Computed values

compound	space group	system	method	result
GeSiO4	I-4	-2% biaxial strain in the (001) plane	CHGNet 0.3.0 (machine-learned potential)	volume 15.4 Å³/atom
IrRh2Al3	Cmmm	-	PET-OMAD-S (machine-learned potential)	bulk modulus 203 GPa